Relaxed structures from a DFT study of C on O's site next to Y on Zr's site in HfZrO4 (Pc)

They can include metastable forms and reference structures, such as a clean host or a free molecule. Learned potentials proposed many of the starting structures, and made any amorphous part.

A periodic cell (CHf24O95YZr23, charge +2, net moment 1 μB), relaxed in HSE06:
144
Lattice="-5.2703 -10.0914 5.0721 -5.2277 5.0457 -10.1443 5.2845 -5.0457 -10.1443" pbc="T T T"
Zr -0.108 -1.185 -17.746
O -1.362 -4.822 -16.471
O -1.377 0.174 -16.501
O -0.667 -2.166 -15.93
Hf -2.415 -6.205 -15.189
Hf -2.416 -1.163 -15.225
Hf 0.237 -3.784 -15.133
O -3.788 -5.215 -13.976
O -1.15 -4.87 -13.953
O -3.794 -0.165 -13.954
O -1.184 0.199 -13.965
O -4.532 -7.931 -13.395
O -1.884 -7.218 -13.417
O -4.517 -2.884 -13.378
O -1.868 -2.176 -13.438
O 0.731 -2.876 -13.339
Zr -2.738 -8.915 -12.675
Zr -5.389 -6.282 -12.671
Zr -0.109 -6.219 -12.659
Zr -2.703 -3.869 -12.734
Zr -0.121 -1.144 -12.677
Zr -2.741 1.222 -12.701
Zr 2.525 -3.851 -12.641
O -3.953 -5.278 -11.487
O -3.981 -10.29 -11.417
O -1.345 -9.895 -11.397
O 1.244 -5.23 -11.393
O 3.86 -4.876 -11.389
O -1.376 -4.844 -11.406
O -3.988 -0.161 -11.411
O -1.361 0.221 -11.419
O -3.31 -7.902 -10.891
O -5.962 -7.258 -10.873
O -0.692 -7.226 -10.86
O -3.299 -2.822 -10.915
O -5.938 -2.152 -10.921
O -0.695 -2.154 -10.852
O -3.352 2.215 -10.901
O 1.938 -2.865 -10.832
Hf -4.95 -3.858 -10.379
Hf -5.031 -8.947 -10.166
Hf -2.411 -1.13 -10.162
Hf -2.394 -11.265 -10.145
Hf 0.196 -8.919 -10.15
Hf -2.429 -6.221 -10.146
Hf 2.806 -6.233 -10.146
Hf 0.184 -3.858 -10.149
Hf -5.048 1.181 -10.147
O -3.85 -5.086 -8.952
O -3.806 -10.367 -8.885
O -1.179 -9.901 -8.862
O 1.421 -5.248 -8.885
O -1.189 -4.866 -8.875
O 4.047 -4.881 -8.874
O -6.46 0.155 -8.877
O -1.196 0.178 -8.865
O -3.821 -0.195 -8.848
C -6.143 -3.366 -8.522
O -4.47 -8.059 -8.42
O -7.161 -7.14 -8.391
O -7.027 -2.313 -8.424
O -2.01 -2.178 -8.352
O -1.882 -12.28 -8.334
O 0.706 -7.933 -8.342
O -1.938 -7.195 -8.328
O 3.345 -7.233 -8.341
O -4.873 -2.884 -8.297
O 0.681 -2.877 -8.333
O -4.537 2.158 -8.333
Zr -0.147 -11.266 -7.585
Zr -2.77 -8.942 -7.629
Zr 2.455 -8.889 -7.605
Zr -0.151 -6.246 -7.612
Zr -2.718 -3.892 -7.569
Zr 2.468 -3.907 -7.64
Zr -0.159 -1.192 -7.591
Zr -2.742 1.209 -7.569
Y -5.26 -6.359 -7.454
Zr -5.355 -0.948 -7.486
Zr -8.132 -3.905 -7.419
O -3.995 -10.277 -6.323
O 1.239 -10.277 -6.338
O -1.389 -9.898 -6.291
O -9.329 -5.228 -6.297
O 1.225 -5.249 -6.341
O -3.937 -5.111 -6.27
O -6.686 -4.897 -6.289
O -1.38 -4.858 -6.343
O -4.016 -0.092 -6.278
O -1.391 0.188 -6.314
O -3.419 -7.821 -5.885
O -3.389 -2.739 -5.877
O -6.01 -2.176 -5.854
O -0.724 -12.284 -5.785
O 1.909 -7.904 -5.787
O -0.721 -7.233 -5.783
O 1.888 -2.894 -5.847
O -0.727 -2.213 -5.819
O -3.318 2.207 -5.76
O -8.64 -2.84 -5.737
O -6.014 -7.284 -5.59
Hf 0.176 -8.923 -5.056
Hf -2.446 -6.224 -5.062
Hf 0.169 -3.896 -5.087
Hf -5.081 -3.835 -5.064
Hf 0.128 -13.966 -5.028
Hf -2.447 -11.268 -5.049
Hf -5.047 -8.944 -5.03
Hf -7.703 -6.239 -5.016
Hf -2.421 -1.157 -5.046
O -3.816 -10.276 -3.779
O -9.101 -5.225 -3.793
O -3.833 -5.221 -3.79
O -1.202 -4.858 -3.819
O -6.449 -4.847 -3.789
O -3.784 -0.156 -3.781
O -1.117 0.164 -3.784
O -1.192 -9.918 -3.739
O -1.936 -12.288 -3.251
O -1.923 -7.228 -3.272
O -4.533 -2.838 -3.297
O 0.735 -2.833 -3.328
O -1.906 -2.182 -3.276
O -4.524 -7.934 -3.231
O -7.205 -7.181 -3.171
Zr -0.136 -6.215 -2.557
Zr -2.771 -8.907 -2.492
Zr -5.397 -6.229 -2.538
Zr -2.788 -3.853 -2.549
Zr -0.155 -1.213 -2.511
O -4.012 -5.232 -1.268
O -1.393 -4.83 -1.284
O -4.047 -10.292 -1.245
O -1.39 -9.922 -1.114
O -3.32 -7.887 -0.719
O -5.936 -7.233 -0.706
O -3.366 -2.862 -0.74
O -0.74 -2.204 -0.732
Hf -2.462 -6.161 -0.089
Hf -2.523 -11.391 -0.045
Hf -5.04 -8.897 0.034
O -3.694 -10.219 1.278
O -3.81 -5.255 1.259
O -4.525 -7.884 1.837

A periodic cell (CHf24O95YZr23, charge +1), relaxed in HSE06:
144
Lattice="-5.2703 -10.0914 5.0721 -5.2277 5.0457 -10.1443 5.2845 -5.0457 -10.1443" pbc="T T T"
Zr -0.058 -1.143 -17.809
O -1.428 -4.916 -16.513
O -1.36 0.077 -16.502
O -3.235 -2.86 -15.951
O -0.369 -2.217 -15.835
Hf 0.135 -4.252 -15.284
Hf -2.457 -6.273 -15.201
Hf -2.415 -1.163 -15.16
C 0.8 -2.29 -14.949
O -3.787 -5.22 -13.954
O -3.776 -0.2 -13.952
O -1.186 0.231 -13.989
O -1.157 -4.939 -13.907
O -4.512 -7.896 -13.457
O -1.84 -2.268 -13.481
O -1.888 -7.255 -13.414
O -4.516 -2.859 -13.428
Zr -2.752 -8.913 -12.658
Zr -5.395 -6.233 -12.687
Zr -2.761 -3.852 -12.669
Y 0.025 -1.215 -12.697
Zr -2.701 1.172 -12.672
Zr -0.133 -6.284 -12.6
Zr 2.634 -3.956 -12.622
O -4.017 -10.237 -11.414
O -1.384 -9.87 -11.383
O -4.033 -5.228 -11.412
O 1.278 -5.231 -11.396
O -1.386 -4.867 -11.394
O 3.891 -4.898 -11.382
O -3.995 -0.182 -11.422
O -1.36 0.201 -11.385
O 1.801 -2.765 -11.101
O -3.333 -7.849 -10.909
O -5.983 -7.258 -10.912
O -3.351 -2.845 -10.895
O -5.958 -2.186 -10.861
O -3.322 2.193 -10.863
O -0.69 -7.231 -10.839
O -0.741 -2.241 -10.794
Hf -5.064 -3.879 -10.157
Hf -2.404 -1.187 -10.166
Hf -2.495 -11.191 -10.056
Hf -5.04 -8.873 -10.102
Hf 0.191 -8.944 -10.134
Hf 2.832 -6.266 -10.102
Hf -2.449 -6.2 -10.134
Hf 0.193 -3.875 -10.125
Hf -5.042 1.159 -10.148
O -1.136 -9.939 -8.854
O -3.801 -5.19 -8.885
O 1.472 -5.223 -8.864
O -6.448 -4.855 -8.889
O 4.086 -4.861 -8.891
O -1.173 -4.84 -8.863
O -3.815 -0.191 -8.909
O -6.443 0.172 -8.892
O -1.195 0.188 -8.864
O -3.682 -9.984 -8.847
O 0.747 -2.861 -8.358
O -2.034 -12.28 -8.316
O 0.731 -7.907 -8.343
O -4.537 -7.804 -8.339
O -7.179 -7.197 -8.329
O -1.887 -7.178 -8.349
O 3.389 -7.229 -8.287
O -4.54 -2.884 -8.342
O -7.185 -2.195 -8.35
O -1.923 -2.154 -8.297
O -4.521 2.149 -8.307
Zr -5.424 -1.238 -7.666
Zr -2.76 1.127 -7.658
Zr -0.148 -11.284 -7.596
Zr 2.464 -8.919 -7.628
Zr -5.402 -6.186 -7.593
Zr -0.126 -6.211 -7.602
Zr -8.041 -3.887 -7.625
Zr -2.757 -3.856 -7.591
Zr 2.515 -3.873 -7.579
Zr -0.129 -1.187 -7.611
Zr -2.717 -8.805 -7.516
O -3.967 -0.311 -6.399
O 1.211 -10.285 -6.336
O -3.945 -10.179 -6.264
O -1.369 -9.91 -6.316
O -9.277 -5.234 -6.331
O -4.025 -5.207 -6.329
O 1.233 -5.231 -6.321
O -1.379 -4.853 -6.325
O -6.665 -4.824 -6.322
O -1.412 0.203 -6.316
O -0.779 -12.336 -5.839
O -3.356 -7.829 -5.751
O -0.71 -7.25 -5.82
O -5.971 -7.213 -5.788
O -8.615 -2.856 -5.825
O 1.924 -2.866 -5.798
O -5.945 -2.159 -5.774
O -0.694 -2.185 -5.783
O -3.313 -2.887 -5.747
O -3.44 2.168 -5.674
Hf 0.191 -13.956 -5.073
Hf -2.467 -11.244 -5.093
Hf -5.075 -8.898 -5.061
Hf 0.198 -8.913 -5.071
Hf -7.688 -6.227 -5.073
Hf -5.074 -3.871 -5.053
Hf 0.199 -3.881 -5.069
Hf -2.402 -1.212 -5.066
Hf -2.435 -6.183 -5.046
O -3.833 -10.275 -3.781
O -1.198 -9.916 -3.818
O -9.085 -5.234 -3.807
O -3.821 -5.216 -3.795
O -6.451 -4.886 -3.791
O -1.178 -4.861 -3.794
O -3.818 -0.097 -3.787
O -1.163 0.151 -3.789
O -1.929 -12.293 -3.314
O -7.203 -7.243 -3.255
O -1.922 -7.217 -3.255
O -4.541 -2.858 -3.252
O 0.717 -2.895 -3.264
O -4.569 -7.917 -3.234
O -1.922 -2.17 -3.238
Zr -2.793 -8.904 -2.528
Zr -5.444 -6.247 -2.495
Zr -0.149 -6.234 -2.519
Zr -2.778 -3.875 -2.526
Zr -0.11 -1.231 -2.524
O -4.05 -10.279 -1.253
O -1.422 -9.91 -1.268
O -4.04 -5.239 -1.259
O -1.405 -4.86 -1.263
O -3.372 -7.901 -0.719
O -6.045 -7.236 -0.707
O -3.348 -2.873 -0.707
O -0.711 -2.194 -0.693
Hf -2.465 -11.266 0.002
Hf -5.103 -8.904 -0.011
Hf -2.467 -6.219 -0.013
O -3.843 -10.283 1.265
O -3.838 -5.241 1.262
O -4.607 -7.928 1.807

A periodic cell (CHf24O95YZr23, charge -1), relaxed in HSE06:
144
Lattice="-5.2703 -10.0914 5.0721 -5.2277 5.0457 -10.1443 5.2845 -5.0457 -10.1443" pbc="T T T"
Zr -0.121 -1.182 -17.745
O -1.353 -4.873 -16.474
O -1.372 0.181 -16.477
O -0.685 -2.188 -15.939
Hf -2.377 -6.22 -15.169
Hf 0.215 -3.87 -15.208
Hf -2.42 -1.176 -15.198
O -1.174 0.188 -13.96
O -3.817 -5.25 -13.93
O -1.212 -4.772 -13.948
O -3.799 -0.192 -13.922
O 0.791 -2.789 -13.495
O -4.539 -7.924 -13.404
O -1.898 -7.244 -13.422
O -4.539 -2.892 -13.389
O -1.91 -2.153 -13.379
Zr 2.605 -3.882 -12.823
Zr -2.743 -8.892 -12.689
Zr -5.383 -6.246 -12.665
Zr -2.754 -3.88 -12.667
Zr -0.122 -1.191 -12.714
Zr -2.751 1.185 -12.673
Y -0.009 -6.137 -12.523
O 4.029 -4.831 -11.459
O -4.016 -10.28 -11.406
O -1.373 -9.887 -11.406
O -4.049 -5.228 -11.39
O -4.01 -0.173 -11.402
O -1.363 0.21 -11.412
O -1.495 -4.834 -11.288
C 1.436 -4.648 -11.244
O -3.344 -7.904 -10.878
O -5.955 -7.231 -10.855
O -3.338 -2.832 -10.862
O -5.95 -2.174 -10.859
O -0.684 -2.141 -10.893
O -3.311 2.182 -10.852
O 1.945 -3.244 -10.781
O -0.737 -7.22 -10.665
Hf -2.44 -1.151 -10.16
Hf -2.429 -11.243 -10.146
Hf -5.058 -8.92 -10.146
Hf 0.209 -8.886 -10.115
Hf -2.473 -6.252 -10.089
Hf 2.853 -6.116 -10.149
Hf -5.062 -3.86 -10.14
Hf -5.065 1.192 -10.146
Hf -0.037 -3.806 -9.988
O -3.808 -10.233 -8.891
O -1.172 -9.866 -8.876
O -3.846 -5.224 -8.854
O -6.439 -4.861 -8.879
O 4.074 -4.849 -8.884
O -3.808 -0.18 -8.883
O -6.431 0.189 -8.872
O -1.194 0.176 -8.886
O 1.411 -5.28 -8.751
O -1.254 -4.915 -8.77
O -1.872 -2.229 -8.402
O -1.895 -12.155 -8.319
O 0.716 -7.954 -8.276
O -4.546 -7.917 -8.326
O -7.168 -7.212 -8.322
O 3.343 -7.219 -8.313
O -4.531 -2.865 -8.333
O 0.723 -2.847 -8.267
O -7.16 -2.174 -8.35
O -4.539 2.183 -8.338
O -1.952 -7.223 -8.233
Zr -0.123 -11.247 -7.609
Zr -2.761 -8.932 -7.585
Zr 2.507 -8.899 -7.577
Zr -0.134 -6.259 -7.56
Zr -5.397 -6.227 -7.594
Zr -8.001 -3.858 -7.598
Zr -2.786 -3.878 -7.58
Zr 2.458 -3.889 -7.584
Zr -5.394 -1.178 -7.604
Zr -0.148 -1.158 -7.595
Zr -2.774 1.195 -7.61
O -4.02 -0.179 -6.355
O -1.391 0.192 -6.351
O -3.987 -10.378 -6.321
O 1.242 -10.28 -6.313
O -1.386 -9.925 -6.316
O -9.211 -5.252 -6.336
O -4.012 -5.247 -6.314
O 1.221 -5.239 -6.267
O -6.634 -4.863 -6.334
O -1.396 -4.863 -6.284
O -0.735 -12.295 -5.792
O -3.334 -7.952 -5.76
O 1.924 -7.912 -5.761
O -5.947 -7.243 -5.779
O -3.328 -2.852 -5.818
O 1.925 -2.868 -5.76
O -8.593 -2.845 -5.798
O -5.961 -2.2 -5.808
O -0.7 -2.191 -5.81
O -3.311 2.2 -5.809
O -0.699 -7.25 -5.746
Hf 0.223 -13.977 -5.09
Hf -2.415 -11.321 -5.052
Hf -5.065 -8.945 -5.074
Hf 0.194 -8.938 -5.055
Hf -7.676 -6.223 -5.067
Hf -2.441 -6.24 -5.058
Hf -2.429 -1.181 -5.093
Hf -5.057 -3.861 -5.044
Hf 0.175 -3.873 -5.047
O -3.76 -0.144 -3.874
O -1.144 0.166 -3.857
O -3.832 -10.298 -3.808
O -1.229 -9.965 -3.833
O -3.814 -5.283 -3.79
O -9.074 -5.225 -3.814
O -6.44 -4.881 -3.807
O -1.201 -4.875 -3.782
O -1.939 -12.285 -3.256
O -1.919 -7.243 -3.252
O -4.493 -2.931 -3.313
O 0.716 -2.88 -3.251
O -1.892 -2.161 -3.287
O -4.571 -7.946 -3.247
O -7.171 -7.215 -3.248
Zr -2.79 -8.92 -2.543
Zr -5.395 -6.221 -2.523
Zr -0.153 -6.233 -2.521
Zr -2.8 -3.834 -2.546
Zr -0.12 -1.174 -2.532
O -4.032 -10.274 -1.257
O -1.423 -9.901 -1.268
O -4.022 -5.185 -1.247
O -1.41 -4.84 -1.243
O -3.42 -2.693 -0.797
O -3.343 -7.882 -0.74
O -5.962 -7.212 -0.705
O -0.723 -2.178 -0.731
Hf -2.454 -11.268 0.006
Hf -5.054 -8.893 -0.01
Hf -2.45 -6.2 0.002
O -3.818 -10.257 1.265
O -3.82 -5.218 1.276
O -4.564 -7.91 1.809

A periodic cell (CHf24O95YZr23, charge +2, net moment 1 μB), relaxed in DD-r2SCAN (20.5% exact exchange):
144
Lattice="-5.2573 -10.0683 5.0593 -5.2122 5.0342 -10.1186 5.2723 -5.0342 -10.1186" pbc="T T T"
Zr -0.104 -1.181 -17.704
O -1.364 0.177 -16.462
O -1.346 -4.807 -16.431
O -0.66 -2.157 -15.88
Hf -2.407 -6.188 -15.154
Hf -2.408 -1.157 -15.19
Hf 0.238 -3.781 -15.102
O -3.786 -5.213 -13.944
O -1.153 -4.853 -13.925
O -3.791 -0.172 -13.926
O -1.188 0.204 -13.936
O -4.527 -7.923 -13.352
O -1.885 -7.19 -13.376
O -1.87 -2.159 -13.395
O -4.513 -2.89 -13.334
O 0.722 -2.881 -13.299
Zr -2.693 -3.861 -12.706
Zr -2.731 1.217 -12.673
Zr -2.728 -8.895 -12.646
Zr -5.371 -6.264 -12.643
Zr -0.105 -6.203 -12.631
Zr 2.521 -3.843 -12.614
Zr -0.117 -1.141 -12.649
O -3.933 -5.266 -11.459
O -3.962 -10.27 -11.391
O -1.333 -9.868 -11.372
O 1.251 -5.221 -11.368
O 3.86 -4.861 -11.363
O -1.362 -4.829 -11.382
O -3.968 -0.163 -11.387
O -1.348 0.227 -11.393
O -3.297 -7.888 -10.852
O -3.282 -2.818 -10.879
O -5.916 -2.144 -10.886
O -3.337 2.206 -10.864
O -5.94 -7.238 -10.835
O -0.685 -7.205 -10.821
O 1.939 -2.863 -10.794
O -0.686 -2.144 -10.814
Hf -4.933 -3.849 -10.355
Hf -2.387 -11.237 -10.124
Hf -5.018 -8.929 -10.144
Hf 0.197 -8.901 -10.127
Hf -2.421 -6.204 -10.124
Hf 2.8 -6.216 -10.124
Hf 0.185 -3.851 -10.127
Hf -2.403 -1.124 -10.14
Hf -5.033 1.177 -10.125
O -3.801 -10.351 -8.87
O 1.411 -5.243 -8.869
O -3.846 -5.082 -8.936
O 4.03 -4.863 -8.857
O -1.192 -4.847 -8.861
O -6.446 0.159 -8.859
O -1.18 -9.871 -8.847
O -3.814 -0.198 -8.835
O -1.198 0.188 -8.849
C -6.123 -3.362 -8.502
O -4.472 -8.056 -8.388
O -7.151 -7.113 -8.363
O -7.005 -2.303 -8.399
O -1.883 -12.24 -8.305
O 0.696 -7.927 -8.311
O -1.944 -7.167 -8.299
O 3.329 -7.206 -8.312
O -4.848 -2.882 -8.28
O 0.674 -2.881 -8.305
O -2.008 -2.159 -8.324
O -4.533 2.141 -8.304
Zr -0.144 -11.237 -7.569
Zr -2.761 -8.922 -7.613
Zr 2.452 -8.87 -7.587
Zr -0.15 -6.229 -7.597
Zr -2.713 -3.88 -7.557
Zr 2.463 -3.898 -7.624
Zr -0.156 -1.187 -7.577
Zr -2.731 1.206 -7.555
Zr -5.336 -0.95 -7.475
Y -5.245 -6.341 -7.444
Zr -8.112 -3.895 -7.403
O -3.976 -10.257 -6.309
O 1.245 -10.257 -6.323
O -1.377 -9.871 -6.279
O -9.297 -5.22 -6.282
O 1.229 -5.24 -6.329
O -3.922 -5.1 -6.258
O -6.662 -4.882 -6.277
O -1.371 -4.842 -6.331
O -3.996 -0.096 -6.267
O -1.377 0.193 -6.3
O -3.405 -7.807 -5.861
O -3.378 -2.735 -5.854
O -0.717 -12.251 -5.76
O 1.909 -7.891 -5.76
O -0.714 -7.211 -5.757
O 1.887 -2.892 -5.822
O -5.993 -2.171 -5.835
O -0.721 -2.203 -5.795
O -8.613 -2.837 -5.714
O -3.305 2.197 -5.735
O -5.991 -7.259 -5.564
Hf -2.44 -6.205 -5.053
Hf 0.168 -3.889 -5.079
Hf -5.069 -3.829 -5.055
Hf 0.127 -13.936 -5.018
Hf -2.441 -11.24 -5.039
Hf -5.034 -8.924 -5.022
Hf 0.175 -8.904 -5.045
Hf -7.683 -6.221 -5.008
Hf -2.415 -1.151 -5.038
O -3.814 -10.259 -3.775
O -9.084 -5.219 -3.79
O -3.83 -5.215 -3.788
O -6.44 -4.828 -3.786
O -1.207 -4.838 -3.815
O -3.783 -0.164 -3.778
O -1.123 0.173 -3.779
O -1.197 -9.887 -3.736
O -1.926 -7.199 -3.257
O -4.529 -2.843 -3.282
O 0.725 -2.837 -3.313
O -1.909 -2.165 -3.261
O -1.938 -12.247 -3.234
O -4.52 -7.926 -3.214
O -7.196 -7.151 -3.156
Zr -0.136 -6.198 -2.555
Zr -2.763 -8.888 -2.488
Zr -5.381 -6.213 -2.536
Zr -2.779 -3.845 -2.546
Zr -0.153 -1.207 -2.509
O -3.995 -5.222 -1.268
O -1.381 -4.817 -1.282
O -4.029 -10.272 -1.244
O -1.38 -9.897 -1.114
O -3.308 -7.873 -0.707
O -5.918 -7.212 -0.696
O -3.353 -2.859 -0.728
O -0.734 -2.194 -0.721
Hf -2.454 -6.148 -0.089
Hf -2.516 -11.363 -0.048
Hf -5.029 -8.878 0.029
O -3.696 -10.202 1.272
O -3.805 -5.252 1.252
O -4.521 -7.875 1.838

A periodic cell (CHf24O95YZr23, charge +1), relaxed in DD-r2SCAN (20.5% exact exchange):
144
Lattice="-5.2573 -10.0683 5.0593 -5.2122 5.0342 -10.1186 5.2723 -5.0342 -10.1186" pbc="T T T"
Zr -0.054 -1.142 -17.761
O -1.414 -4.904 -16.475
O -1.34 0.085 -16.454
O -3.22 -2.858 -15.896
O -0.373 -2.214 -15.787
Hf -2.447 -6.254 -15.163
Hf 0.14 -4.243 -15.249
Hf -2.4 -1.16 -15.122
C 0.8 -2.288 -14.896
O -1.181 0.236 -13.953
O -3.781 -5.215 -13.92
O -1.157 -4.916 -13.877
O -3.767 -0.207 -13.918
O -4.504 -7.887 -13.413
O -1.887 -7.224 -13.369
O -4.508 -2.863 -13.382
O -1.837 -2.25 -13.433
Zr -5.375 -6.216 -12.654
Y 0.034 -1.214 -12.658
Zr -2.741 -8.891 -12.627
Zr -0.127 -6.264 -12.571
Zr 2.63 -3.946 -12.592
Zr -2.749 -3.844 -12.637
Zr -2.687 1.169 -12.639
O -3.994 -10.22 -11.383
O -1.37 -9.842 -11.354
O -4.01 -5.217 -11.382
O 1.287 -5.22 -11.366
O 3.891 -4.882 -11.354
O -1.369 -4.848 -11.365
O -3.972 -0.184 -11.391
O -1.345 0.204 -11.354
O 1.799 -2.757 -11.064
O -3.318 -7.832 -10.87
O -5.96 -7.236 -10.871
O -3.334 -2.84 -10.853
O -0.68 -7.208 -10.799
O -5.934 -2.174 -10.818
O -3.306 2.185 -10.821
O -0.73 -2.228 -10.747
Hf -5.024 -8.855 -10.076
Hf 0.193 -8.922 -10.108
Hf -2.439 -6.182 -10.109
Hf 2.827 -6.247 -10.077
Hf -5.047 -3.87 -10.13
Hf 0.196 -3.867 -10.096
Hf -2.396 -1.179 -10.137
Hf -5.026 1.156 -10.122
Hf -2.485 -11.161 -10.032
O -3.795 -5.185 -8.864
O -6.435 -4.836 -8.869
O 4.072 -4.843 -8.869
O -3.81 -0.197 -8.887
O -6.431 0.181 -8.873
O -3.67 -9.962 -8.828
O -1.136 -9.907 -8.833
O 1.465 -5.215 -8.844
O -1.174 -4.82 -8.843
O -1.195 0.196 -8.844
O -2.033 -12.24 -8.286
O 0.723 -7.898 -8.31
O -4.53 -7.796 -8.305
O -7.164 -7.169 -8.296
O 3.373 -7.201 -8.255
O -1.887 -7.148 -8.319
O -4.533 -2.888 -8.308
O 0.742 -2.865 -8.323
O -7.171 -2.178 -8.318
O -1.924 -2.136 -8.262
O -4.516 2.134 -8.275
Zr -0.145 -11.255 -7.578
Zr 2.461 -8.9 -7.61
Zr -5.383 -6.169 -7.573
Zr -0.121 -6.193 -7.582
Zr -8.016 -3.878 -7.606
Zr 2.515 -3.864 -7.557
Zr -2.745 -3.848 -7.571
Zr -5.405 -1.232 -7.649
Zr -0.125 -1.181 -7.591
Zr -2.749 1.126 -7.636
Zr -2.705 -8.784 -7.497
O -3.946 -0.314 -6.38
O 1.217 -10.265 -6.319
O -1.355 -9.884 -6.299
O -9.242 -5.225 -6.314
O -4.003 -5.197 -6.311
O 1.244 -5.223 -6.304
O -6.636 -4.807 -6.305
O -1.363 -4.837 -6.308
O -1.397 0.206 -6.299
O -3.925 -10.154 -6.247
O -0.773 -12.305 -5.813
O -5.949 -7.19 -5.759
O -0.703 -7.229 -5.792
O -8.586 -2.852 -5.797
O 1.926 -2.862 -5.768
O -0.685 -2.175 -5.753
O -3.34 -7.814 -5.721
O -3.297 -2.884 -5.716
O -5.921 -2.147 -5.744
O -3.428 2.16 -5.654
Hf 0.192 -13.926 -5.06
Hf -2.457 -11.215 -5.079
Hf 0.2 -8.893 -5.058
Hf -7.665 -6.208 -5.06
Hf 0.203 -3.874 -5.054
Hf -2.392 -1.207 -5.052
Hf -5.06 -8.877 -5.048
Hf -2.427 -6.165 -5.033
Hf -5.058 -3.862 -5.04
O -3.827 -10.257 -3.775
O -1.199 -9.884 -3.81
O -9.065 -5.226 -3.8
O -3.818 -5.212 -3.786
O -6.44 -4.864 -3.783
O -1.18 -4.841 -3.787
O -3.813 -0.105 -3.777
O -1.164 0.158 -3.783
O -1.928 -12.254 -3.296
O -4.563 -7.909 -3.213
O -7.19 -7.213 -3.235
O -1.921 -7.187 -3.234
O -4.535 -2.862 -3.232
O 0.71 -2.899 -3.243
O -1.923 -2.152 -3.217
Zr -2.781 -8.883 -2.523
Zr -5.425 -6.227 -2.49
Zr -0.144 -6.216 -2.512
Zr -2.768 -3.866 -2.519
Zr -0.106 -1.226 -2.517
O -1.407 -9.882 -1.264
O -4.021 -5.228 -1.254
O -1.391 -4.843 -1.259
O -4.028 -10.258 -1.249
O -3.357 -7.885 -0.703
O -6.024 -7.214 -0.69
O -3.333 -2.869 -0.69
O -0.703 -2.182 -0.676
Hf -2.456 -11.236 0.002
Hf -5.087 -8.885 -0.011
Hf -2.459 -6.201 -0.012
O -3.839 -10.265 1.259
O -3.834 -5.235 1.257
O -4.601 -7.92 1.813
